| formula | symmetry | case | theory | result |
|---|---|---|---|---|
| MgCu4Sn | F-43m | Bi substituting for Sn, 1 in 4 | DFT (PBE) | substitution energy 0.57 eV |
| TiVSi2 | Immm, no. 71 | (100) surface, d_slab = 3.4 Å | PET-OMat-S (machine-learned potential) | surface energy 1.77 J/m² |